{"compound": "trigonal Ge3Si5", "space_group": "#156", "system": "-1.5% biaxial strain in the (0001) plane", "method": "PBEsol", "out-of-plane strain normal to (0001) [%]": 0.539}
{"compound": "orthorhombic LaTaO4", "space_group": "#31", "system": "on the lattice of LuTaO4", "method": "PBEsol", "avg. NN distance rNN [Å]": 1.953, "average of the 5 shortest interatomic distances from the La site [Å]": 2.323}
{"compound": "cubic Ta6AuAg", "space_group": "#200", "method": "SevenNet-l3i5 (machine-learned potential)", "remark": "without LO-TO splitting", "highest optical phonon frequency at Γ [cm⁻¹]": 192}
{"compound": "cubic RbCdF3", "space_group": "Pm-3m", "method": "PBEsol", "volume [Å³/atom]": 17.3}
{"compound": "tetragonal ZnAl2S4", "space_group": "#82", "method": "r²SCAN+rVV10", "remark": "doubtful: it includes the strain energy of another functional's geometry", "heat of formation [eV per atom]": -1.25}
{"compound": "orthorhombic LiTi3O4", "space_group": "#65", "system": "at 20 GPa", "method": "PBE", "volume [Å³/atom]": 8.5}
{"compound": "hexagonal HfSiC2", "space_group": "#186", "method": "PET-OMAD-S (machine-learned potential)", "c44 [GPa]": 33.59, "Hill-averaged Poisson ratio": 0.349, "isotropic aggregate VP [km s⁻¹]": 5.762, "transverse elastic wave velocity in the polycrystal [km s⁻¹]": 2.776, "Debye temperature from elastic wave velocities [K]": 394.6}
{"compound": "trigonal Cd2HgF6", "space_group": "#164", "system": "+3% biaxial strain in the (0001) plane", "method": "LDA", "me* [m0]": 0.35}
{"compound": "tetragonal CaNb2O6", "space_group": "#136", "system": "-3.6% biaxial strain in the (001) plane", "method": "PW91", "me* [m0]": 1.28}
{"compound": "tetragonal YScN2", "space_group": "#123", "system": "+5.4% shear strain between [001] and [110]", "method": "MACE-MPA-0 (machine-learned potential)", "remark": "without LO-TO splitting", "highest optical phonon frequency at Γ [cm⁻¹]": 516}
{"compound": "tetragonal KLaTi2O6", "space_group": "#123", "method": "WC", "remark": "doubtful", "me* [m0]": 0.60}
{"compound": "hexagonal close-packed Ru", "system": "at 2.5 GPa", "method": "PBEsol", "volume strain εV [%]": -0.701}
{"compound": "rhombohedral Y3InN4", "space_group": "#166", "system": "-1.2% biaxial strain in the (0001) plane", "method": "PBE", "cell length a [Å]": 3.416, "unit cell dimension c [Å]": 33.36, "ρ [g/cm³]": 6.465, "avg. NN distance rNN [Å]": 2.406, "d_min(Y–first shell) [Å]": 2.391, "first-shell Y bond distance (max.) [Å]": 2.438}
{"compound": "WSSe", "system": "two-dimensional (2D) nanosheet, +1% biaxial strain in its plane", "method": "PET-OMat-S+D3(BJ) (machine-learned potential)", "lowest optical phonon frequency at Γ (imaginary shown as negative) [cm⁻¹]": 197.8}
{"compound": "tetragonal NaGaSe2", "space_group": "#140", "system": "on the lattice of NaGaTe2", "method": "PBEsol", "lowest optical phonon frequency at Γ (imaginary shown as negative) [cm⁻¹]": -59.30}
{"compound": "trigonal NbAlN2", "space_group": "#164", "system": "-1.2% biaxial strain in the (0001) plane", "method": "PBE", "cell length a [Å]": 2.872, "unit cell dimension c [Å]": 5.374, "ρ [g/cm³]": 6.398, "avg. NN distance rNN [Å]": 2.085, "d_min(N–first shell) [Å]": 2.031, "first-shell N bond distance (max.) [Å]": 2.245}
{"compound": "hexagonal Mo2SSe3", "space_group": "#187", "system": "+0.75% biaxial strain in the (0001) plane", "method": "PBE+D3(BJ)", "volume [Å³/atom]": 19.3}
{"compound": "CrSi2-type TaGe2", "system": "+2.25% biaxial strain in the (0001) plane", "method": "PBEsol", "out-of-plane strain normal to (0001) [%]": -0.744}
{"compound": "calcite-type ScBO3", "method": "PBEsol", "remark": "without LO-TO splitting", "highest optical phonon frequency at Γ [cm⁻¹]": 1220}
{"compound": "rhombohedral CaNd2FeO6", "space_group": "#148", "method": "MACE-MPA-0 (machine-learned potential)", "bulk modulus B [GPa]": 95}
{"compound": "cubic LuFe2", "space_group": "#227", "method": "r2SCAN", "magnetization M [Bohr magnetons per atom]": 1.19, "lab value": "saturation moment per atom 0.99 μB (C15)"}
{"compound": "monoclinic Co4Cu", "space_group": "#8", "method": "PBEsol", "volume [Å³/atom]": 10.5}
{"compound": "monoclinic Cd2SSe", "space_group": "#12", "method": "PBE", "cell length a [Å]": 13.19, "lattice parameter b [Å]": 3.967, "unit cell dimension c [Å]": 6.933, "ρ [g/cm³]": 6.257, "avg. NN distance rNN [Å]": 2.685, "angle between the a and c axes of the conventional cell [deg]": 100.6}
{"compound": "ScGe2SbS5", "system": "sheet, +2% uniaxial strain along a shortest lattice vector, other dimensions held", "method": "r2SCAN", "remark": "doubtful", "VBM depth below vacuum [eV]": 6.64}